AM05 run on Al4IrNi2Pt (space group No. 107) (remark: doubtful: it includes the strain energy of another functional's geometry) finished: formation energy = -0.80 eV/atom
PBEsol run on Cu2GaMnSe4 (space group No. 121) finished: formation energy = -0.35 eV/atom
SevenNet-0+D3(BJ) (machine-learned potential) run on AlLu2O6Sc (space group No. 12) finished: formation energy = -3.53 eV/atom
r²SCAN run on ZnSn2HgSe4 (space group P2/m) (remark: doubtful: it includes the strain energy of another functional's geometry) finished: formation energy = -0.33 eV/atom